Simulation summary

Crystal, Space group, System, Method, Theoretical lowest direct band-gap energy E_dir [eV]
Ga2AlAs3, Imm2, (001) plane strained biaxially by +2%, GLLB-SC, 1.343